Calculated properties

formula, space group, case, method, remark, surface formation energy [J/m²]
Ruddlesden-Popper Sr2TiO4, I4/mmm, "(001) surface, 6.3 Å film", TPSS, doubtful: it includes the strain energy of another functional's geometry, 0.63